- Pb3SeTe2 (C2/c, #15), (010)-oriented surface, 13.4 Å slab: HISS (remark: doubtful: it includes the strain energy of another functional's geometry) surface energy 0.27 J/m2
- K2AuCoO4 (Amm2, #38), (010)-oriented surface, 6.6 Å slab: r2SCAN meta-GGA largest spin moment on one atom 1.629 μB
- TaAs2 (I4/mmm, #139), (110)-oriented surface, 9.6 Å slab: r2SCAN+SOC density of states within about 0.2 eV of the Fermi level 0.318 states/eV per atom
- α-Ti2O3, vanadium at the titanium position, 1/16 substitution: DFT (PBEsol) substitution energy 1.51 eV